Simulation summary

C1 Cr2 P2 in C2/m (fixed V2CP2 cell) was studied in HSE06+D3(BJ), where its lowest Γ-point phonon frequency excluding acoustic modes (imaginary reported as negative) equals 153.5 cm⁻¹.